Calculated properties

HSE06 run on Si dangling-bond site (backing atoms Si, Si, O) with incorporated fluorine in the vicinity of the interface of HfSiO4 with (001)-oriented Si, at a depth of 0.7 Å in Si, measured from interface 1 between its upper (001) face and HfSiO4 (remark: one site in one model; the site was built around H, so may be tight; a lower structure may be missing; not checked against measurements) finished: E_bind (EF at Si VBM, relative to interstitial F at 8.0 Å depth in Si, positive = bound) = 2.50 eV, Eb (relative to F_i at 8.0 Å depth in Si, EF = EV + Eg/2 of Si, positive if bound) = 3.42 eV, binding energy with respect to the fluorine interstitial 8.0 Å deep in the silicon (positive when bound) for a Fermi level at the silicon conduction band edge = 3.34 eV